amorphous GeSe2, reaction Se-Se + H2S → Se-SH + H-Se of one molecule with one Se-Se bond, at one 2.35 Å bond picked as typical, with the attacked Se bonded to 1 Se and 1 Ge, and the leaving Se to 1 Se and 1 Ge at an angle of 94° to the bond
functional: PBE0-D3(BJ) on r2SCAN+rVV10 geometries
remark: barely checked against measurements; a learned potential made the glass; probably about 0.2 eV too low, to judge by coupled cluster on molecules; the highest of 2 saddles; leaves out any barrier to the bond's final parting; a higher saddle may lie on the way
transition-state energy (relative to the free gas and the empty glass): 1.29 eV
activation barrier (from the molecule's lowest state beside the bond): 1.75 eV

non-crystalline CaMgSi2O6, reaction Ca-O + H2 → Ca-H + H-O of one molecule with one Ca-O bond, one site picked for a low TS, d(Ca–O) = 2.31 Å, CN(attacked Ca) = 6 O, CN(leaving O) = 1 Si + 2 Ca, angles to the bond at O = 108°, 132°
functional: PBE0-D3(BJ) on r2SCAN+rVV10 geometries
remark: barely checked against measurements; a learned potential made the glass; other bonds change too; probably about 0.2 eV too low, to judge by coupled cluster on molecules; the search is unsure in glasses with a metal; the attacked bond doesn't fully break
transition-state energy (relative to the free gas and the empty glass): 0.77 eV
activation barrier (from the molecule's lowest state beside the bond): 0.83 eV